Task: estimate the RPA@r2SCAN result for ordered PtAl0.5Ga0.5 [P4/mmm] (remark: doubtful: the cell and its end members may not have kept one structure).
Answer: mixing energy relative to PtAl and PtGa in the Pm-3m structure 8.624 meV/atom